Within r2SCAN+rVV10, P-4m2 Ga2AsP(100) [zincblende (110)] on I4/mcm AgAuF4(110) is found to have a work of separation per unit area of 0.873 J m-2, a minimum interfacial distance of 2.04 Å and an interface dipole Δ of 0.232 eV.
Within r2SCAN+rVV10, Ca₃WO₆(010)/GaAs(110) is found to have a work of separation per unit area of 1.25 J m-2, a minimum interfacial distance of 1.88 Å and an interface dipole Δ of -1.43 eV.
Within r2SCAN+rVV10, TaAs₂(20-1)/PtSb(10-10) is found to have a work of separation per unit area of 1.10 J m-2, a minimum interfacial distance of 2.56 Å and a contact potential difference Φ(TaAs₂) − Φ(PtSb) of 0.616 eV.
Within r2SCAN+rVV10, Mg(10-10)/MgAu(110) is found to have a work of separation per unit area of 1.64 J m-2, a minimum interfacial distance of 2.65 Å and a contact potential difference Φ(Mg) − Φ(MgAu) of -0.503 eV.
InP(110)/BaWO₄(001), lattice match 2 was studied in r2SCAN+rVV10, where its work of separation per unit area equals 0.517 J m-2, its minimum interfacial distance equals 2.34 Å and its interface dipole Δ equals 0.733 eV.
CeO₂(110)/GaAs(110) was studied in r2SCAN+rVV10, where its work of separation per unit area equals 1.42 J m-2, its minimum interfacial distance equals 1.89 Å and its interface dipole Δ equals -1.62 eV.
Na₃AgO₂(011)/CuInS₂(101) was studied in r2SCAN+rVV10, where its work of separation per unit area equals 1.51 J m-2, its minimum interfacial distance equals 2.07 Å and its interface dipole Δ equals -2.59 eV.
F-43m BP(110) on Fm-3m BaS(100), fit 2 was studied in r2SCAN+rVV10, where its work of separation per unit area equals 0.490 J m-2, its minimum interfacial distance equals 3.30 Å and its interface dipole Δ equals 1.03 eV.
Within r2SCAN+rVV10, R-3m CdCN2(01-12) on P-3m1 Ge2As2Te5(0001) is found to have a work of separation per unit area of 0.411 J m-2, a minimum interfacial distance of 3.17 Å and an interface dipole Δ of 0.320 eV.
Within r2SCAN+rVV10, KAgO(110)/AlInN₂(010) [wurtzite (10-10)], lattice match 2 is found to have a work of separation per unit area of 0.962 J m-2, a minimum interfacial distance of 2.26 Å and an interface dipole Δ of -3.04 eV.
Pm-3m Ni3Ge(110) on Im-3m W(110), fit 2 was studied in r2SCAN+rVV10, where its work of separation per unit area equals 5.49 J m-2, its minimum interfacial distance equals 2.43 Å and its contact potential difference Φ(Ni₃Ge) − Φ(W) equals -0.854 eV.
Within r2SCAN+rVV10, AlAs(110)/trigonal Si₃N₄(10-10) is found to have a work of separation per unit area of 1.68 J m-2, a minimum interfacial distance of 1.91 Å and an interface dipole Δ of 1.60 eV.